{"compound": "rhombohedral Be4(BO4)(PO4)", "space_group": "R3, #146", "method": "r²SCAN0", "magnetic moment [μB/atom]": 0.00}
{"compound": "RbLuSe2", "space_group": "R-3m", "method": "r²SCAN+rVV10", "density [g/cm³]": 5.98, "energy above competing phases [meV/atom]": -189}
{"compound": "tetragonal EuPdH2", "space_group": "P4/mmm, #123", "method": "r2SCAN", "magnetic moment [μB/atom]": 1.77}
{"compound": "tetragonal LiCrS2", "space_group": "I41/amd, #141", "method": "r²SCAN+rVV10", "magnetic moment [μB/atom]": 0.00}
{"compound": "rhombohedral FeRhO3", "space_group": "R3c, #161", "method": "r²SCAN with spin-orbit coupling in second variation", "orbital moment of the most magnetic atom in r2SCAN [μB]": 0.017}
{"compound": "wurtz-kesterite Li2CoSnS4", "method": "PBE", "formation energy [eV/atom]": -0.74}
{"compound": "tetragonal CrZnAl2", "space_group": "I4/mmm, #139", "method": "r2SCAN", "bulk modulus [GPa]": 93}
{"compound": "monoclinic Be2MnN2", "space_group": "C2/c, #15", "method": "PBE", "shear modulus [GPa]": 104.2, "Young's modulus [GPa]": 259}